DFT results

Crystal & Space group & System & Method & Remark & Result \\
\hline
α-Al2O3 & R-3c & Nb on Al's site, net spin 2 μB at charge 0 and 3 μB at charge -1 & HSE06 hybrid DFT & such energies were too low in their lab check & vertical emission energy if radiative (electron capture at charge 0) 0.85 eV; vertical photoionization energy (electron release from charge -1) 3.05 eV; vertical emission energy if radiative (hole capture at charge -1) 5.06 eV; vertical photoionization energy (hole release from charge 0) 7.26 eV \\
Re & P63/mmc & free-standing 2.9 nm thick (0001) film, 13 atomic layers, 300 K, current along [11-20] & PBEsol + non-self-consistent spin-orbit coupling on rescaled r²SCAN geometries & not checked against measurements; a lower magnetic state may have been missed & ballistic conductance per width 37.5 G₀/nm; ballistic conductance per cross-sectional area 1.01 ×10¹⁵ S/m²; ratio to the bulk's ballistic conductance per area 1.03; ratio to the bulk's conductivity (at the same constant relaxation time) 1.02 \\
amorphous In-Ga-Zn oxide (In:Ga:Zn = 2:1:2) & - & Zn atom (bonded to 4 O; 3.10 Å from the defect) at interstitial H (charge -1; as H on metal; nearest metals Ga at 1.7 Å, In at 1.8 Å, Zn at 3.0 Å, In at 3.0 Å and Zn at 3.1 Å) & r2SCAN meta-GGA & not checked against measurements; a learned potential made the glass; usually not the lowest form at this charge; includes a lasting rearrangement of the glass; without the cell's charged background, about 0.2 eV higher per unit of positive charge; with the core hole its sign may differ & initial-state Zn 1s binding-energy shift (relative to its element's mean in the defect-free film) -0.11 eV; initial-state Zn 1s binding-energy shift (relative to the same atom without the defect) -0.24 eV \\
bare Si(111), with adatoms and rest atoms (2×2) & - & surface Si atom (bonded to 3 Si, and to Cl of the adsorbate; 1.2 Å below the adsorbate-free surface's top heavy atom) beside reacted ZrCl4 (split into Cl3Zr (on Si) and Cl (on Si)), coverage 0.65 per nm² & r²SCAN on r²SCAN+rVV10 geometries & the real surface's full reconstruction is left out; other products may be lower & Bader charge of Si (ground state) 0.56 e; Bader charge of Si (with the core hole, counting its charge) -0.64 e \\
CHCHCCHCHCHCO* → CHCHCCHCHCHC* + O* on Rh(100) & - & - & rev-vdW-DF2 & this method missed its lab check & activation barrier from the adsorbed reactant 1.49 eV \\
amorphous In-Ga oxide (In:Ga = 2:1) & - & O atom (bonded to 2 In and 1 Ga; 3.32 Å from the defect) at interstitial H (charge -1; as H on metal; nearest metals In at 1.8 Å, In at 2.3 Å, Ga at 2.5 Å, In at 3.2 Å and Ga at 3.5 Å) & r2SCAN meta-GGA & not checked against measurements; a learned potential made the glass; usually not the lowest form at this charge; without the cell's charged background, about 0.2 eV higher per unit of positive charge; with the core hole its sign may differ & initial-state O 1s binding-energy shift (relative to its element's mean in the defect-free film) -0.65 eV; initial-state O 1s binding-energy shift (relative to the same atom without the defect) -0.09 eV \\
reaction Ir(EtCp)(cod)* + H* → Ir(cod)* + EtCpH* on Ir(211) precovered with 5.5 H per nm² & - & 1.82 nm² cell, EtCpH: 1-ethylcyclopentadiene, cod: 1,5-cyclooctadiene & optB88-vdW//rev-vdW-DF2 & the same calculation in rev-vdW-DF2 missed its lab check on clean surfaces' barriers; an adsorbate's ring lies on the surface, and has nearly left its metal; the barrier may be far too high, as the path may not begin at the reactant's lowest pose; the barrier may be too low, as DFT didn't follow the whole path; only an estimate, as no saddle converged & activation barrier from the separately adsorbed reactants 2.30 eV \\
substitutional nitrogen impurity (N_O) in an amorphous oxide of Ga and Zn in the atomic ratio 5:1 & - & averaged across sites & r2SCAN meta-GGA & a learned potential made the glass; not checked against measurements, and a related check on crystals missed; a single hole may be bound too weakly & transition level below conduction band (+1/0) 1.46 eV; transition level below conduction band (0/-1) 1.17 eV; transition level above valence band (+1/0) 0.76 eV; transition level above valence band (0/-1) 1.05 eV \\
the reactant complex of the gas-phase protolysis RhCl2I + HI → RhClI2 + HCl & - & triplet & PBE0-D3(BJ)//ωB97X-D3(BJ) & not checked against measurements & enthalpy at 298 K relative to the separated reactants -56.2 kJ/mol \\
amorphous Ga-Zn oxide (Ga:Zn = 1:2) & - & Zn atom (bonded to 4 O; 3.26 Å from the defect) at an O vacancy holding two H (charge 0; as two H on metals; the missing O was bonded to 1 Ga and 3 Zn; nearest metals Ga at 1.8 Å, Zn at 2.1 Å, Zn at 2.2 Å, Zn at 3.1 Å and Zn at 3.2 Å) & r2SCAN meta-GGA & such values missed their lab check; a learned potential made the glass; includes a lasting rearrangement of the glass & quadrupole coupling C_Q of ⁶⁷Zn 24.0 MHz; field-gradient asymmetry η 0.80 \\
reaction Sc(N(CH3)2)3* → Sc(N(CH3)2)2* + N(CH3)2* on Al/Sc-terminated Al3Sc(111) precovered with 6.9 CH3 per nm² & - & A = 2.03 nm² & harmonic transition-state theory on RPBE//rev-vdW-DF2 & getting through the layer probably has a higher barrier; may be too fast, as any rise to the separated fragments isn't counted & log10 of the reaction probability per collision from the gas (300 °C, if the layer doesn't block it) -30.6 \\
SrF2 & Fm-3m & fluorite, sheared on the (001) plane in the [100] direction, all other stresses relaxed to zero & r2SCAN meta-GGA & this method missed its lab check; in r2SCAN an instability sets in before the peak & ideal shear strength (first peak of the true stress) 10.2 GPa; ratio of the ideal strength to the shear modulus 0.309 \\
reaction Al(C2H5)2(Cp)* → Al(C2H5)(Cp)* + C2H5* on Al-terminated Ni2Al3(10-11) & - & - & RPBE//rev-vdW-DF2 & this method puts whole depositions too far uphill; an adsorbate's ring lies on the surface, and has nearly left its metal & reaction energy (each species adsorbed separately) -0.63 eV \\
beta-Si3N4 (0001) surface bearing 6.0 NH2 and 6.0 NH per nm² & - & etch step (*N)2(*NH)SiF + HF(g) + HF(g) → (*N)2SiF2···*NH2 + HF(g) (HF adding across the Si-N back bond (to *NH), with a second HF as the proton's relay), cell area 1.50 nm² & transition-state theory on ωB97M-V//r²SCAN+rVV10 & r2SCAN+rVV10 missed its lab check on barriers; a higher saddle may lie on the way; the products lie above the transition state & log10 of the rate constant of crossing the barrier in s⁻¹ (from the adsorbed state, 25 °C) -6.1; log10 of the rate constant of crossing the barrier in s⁻¹ (from the adsorbed state, 250 °C) 1.7; log10 of the rate constant of crossing the barrier in s⁻¹ (from the adsorbed state, 600 °C) 5.8 \\
TiAlN2 & I41/amd & V_N–Ar complex, Ar next to 3 Al, 3 Ti and 10 N & r2SCAN meta-GGA & rough, from a coarse k-mesh & relaxation volume 14.3 Å³ \\
gallium zinc oxide (amorphous, 2 Ga per 1 Zn) & - & Ga atom (bonded to 4 O; 2.51 Å from the defect) at an O vacancy holding two H (charge +2; as one H on metal and a hydroxyl; the missing O was bonded to 2 Ga and 1 Zn; nearest metals Ga at 1.7 Å, Zn at 2.0 Å, Ga at 2.5 Å, Zn at 2.9 Å and Ga at 3.1 Å) & r2SCAN meta-GGA & not checked against measurements; a learned potential made the glass; includes a lasting rearrangement of the glass; without the cell's charged background, about 0.2 eV higher per unit of positive charge; with the core hole its sign may differ & initial-state Ga 1s binding-energy shift (relative to its element's mean in the defect-free film) 0.28 eV; initial-state Ga 1s binding-energy shift (relative to the same atom without the defect) -0.06 eV \\